DFT results

Task: estimate the DFT-r2SCAN result for PtMgAsO6 [P-31c].
Answer: resistivity times mean free path along worst axis 51.8 ×10⁻¹⁶ Ω m² and spin polarisation of current -100 %

Task: estimate the DFT-HSE06 result for La2InAlO6 [P21/c].
Answer: calculated least direct gap 5.96 eV and calculated band gap with spin-orbit coupling 5.72 eV

Q: What does DFT-r2SCAN give for Sn3Pt2Sr2 [C2/m]?
A: The mean Bader charge (Sr) is 1.36 e, the mean Bader charge (Pt) is -1.41 e and the mean Bader charge (Sn) is 0.03 e.

Task: estimate the DFT-r2SCAN result for TaTiN [Pnma].
Answer: shear modulus 111 GPa, Young's modulus 286 GPa, Poisson ratio 0.30, density 10.5 g/cm³, hydrostatic bulk modulus 233 GPa and universal anisotropy index 0.46